Computed values

| Formula | Symmetry | System | Functional | Remark | Result | expt. |
|---|---|---|---|---|---|---|
| BaSnTeO₆ | P3̄1c, No. 163 | - | r2SCAN meta-GGA | - | rms displacement at 298 K (O, c) 0.100 Å; rms displacement at 298 K (O, perpendicular to c) 0.093 Å | - |
| boron trioxide-I | - | hole carriers | r2SCAN + SOC | The holes are so heavy that they may hop rather than move in bands, which the calculation assumes | Seebeck coefficient at 600 K (doping 1e+18 per cm³) 904 μV/K; Seebeck coefficient at 600 K (doping 1e+19 per cm³) 706 μV/K; Seebeck coefficient at 600 K (doping 1e+20 per cm³) 508 μV/K; Seebeck coefficient at 600 K (doping 1e+21 per cm³) 311 μV/K | - |
| Fe₇Co | Im3̄m, No. 229 | - | r2SCAN meta-GGA | - | highest phonon frequency 315 cm-1; mean phonon frequency 225 cm-1; Debye temperature of the mean phonon frequency 431 K; widest phonon gap 0 cm-1; zero point energy 41.8 meV/atom; isochoric specific heat at 298 K 0.400 J/(g K) | - |
| SrCo₄O₈ | C2/m, No. 12 | - | r2SCAN+U | - | mean on site force constant (Sr) 90 N/m; mean on site force constant (Co) 533 N/m; mean on site force constant (O) 255 N/m | - |
| Ba₂YCu₅S₆ | C2/m, No. 12 | mobile electrons | HSE06 + SOC | - | highest power factor over relaxation time (with a coefficient of at least 100 microvolt per K, 900 K) 22 ×10¹⁰ W/(m K² s) | - |
| Ba₈Bi₄H₂O | I4/mmm, No. 139 | - | r2SCAN+rVV10 | - | volume 35 Å³ per atom | - |
| monoclinic Ga2S3 | Cc | - | r2SCAN meta-GGA | - | highest polar longitudinal frequency 432 cm-1 | Ga2S3 (γ, F-43m): zone-centre LO phonon 10.8 THz, or 360 cm⁻¹ (298 K, infrared reflectivity) |
| Ba₅Ti₂N₆ | P1̄, No. 2 | at a temperature of 300 K | r2SCAN meta-GGA | - | lattice thermal conductivity within one 100 nm grain (a) 0.99 W/(m K); lattice thermal conductivity within one 100 nm grain (b) 1.1 W/(m K); lattice thermal conductivity within one 100 nm grain (c) 1.1 W/(m K) | - |
| orthorhombic scandium tungstate | - | mobile electrons | r2SCAN + SOC | - | Seebeck coefficient at 900 K (doping 1e+18 per cm³) -735 μV/K; Seebeck coefficient at 900 K (doping 1e+19 per cm³) -536 μV/K; Seebeck coefficient at 900 K (doping 1e+20 per cm³) -338 μV/K; Seebeck coefficient at 900 K (doping 1e+21 per cm³) -145 μV/K | - |
| BaNi₂Si | Pmmn, No. 59 | - | r2SCAN meta-GGA | - | plasma energy (a) 4.3 eV; plasma energy (b) 4.4 eV; plasma energy (c) 1.4 eV | - |
| LaMgON | Pca2₁, No. 29 | - | r2SCAN meta-GGA | - | strongest Raman line 291 cm-1; strongest Raman line percent of area 13; strongest Raman line efficiency 160 ×10⁻⁹ per cm per sr; total Raman efficiency 1200 ×10⁻⁹ per cm per sr; mean electronic permittivity 5.25 | - |
| ordered GaSb₀.₅As₀.₅ | I4̄2d, No. 122 | - | r2SCAN+rVV10 | - | thermal pressure at 300 K (a) 1.2 MPa/K; thermal pressure at 300 K (b) 1.2 MPa/K; thermal pressure at 300 K (c) 1.2 MPa/K | - |
| ZnNiFeF6 | P42nm | - | r2SCAN+U | - | rms displacement along one axis at 298 K (Zn) 0.083 Å; rms displacement along one axis at 298 K (Ni) 0.077 Å; rms displacement along one axis at 298 K (Fe) 0.081 Å; rms displacement along one axis at 298 K (F) 0.104 Å | - |
| Ag₂AlTe₃ | Cc, No. 9 | - | r2SCAN+rVV10 | - | rms displacement at 298 K (Te, a) 0.144 Å; rms displacement at 298 K (Te, b) 0.143 Å; rms displacement at 298 K (Te, c) 0.147 Å | - |
| CuAlBr₄ (copper(I) tetrabromoaluminate) | P4̄2c, No. 112 | mobile electrons | r2SCAN + SOC | - | Seebeck coefficient at 600 K (doping 1e+18 per cm³) -442 μV/K; Seebeck coefficient at 600 K (doping 1e+19 per cm³) -249 μV/K; Seebeck coefficient at 600 K (doping 1e+20 per cm³) -91 μV/K | - |
| Er₂O₂(CN₂) | P3̄m1, No. 164 | at a temperature of 600 K | r2SCAN meta-GGA | - | lattice thermal conductivity (a) 4.6 W/(m K); lattice thermal conductivity (b) 4.6 W/(m K); lattice thermal conductivity (c) 3.0 W/(m K) | - |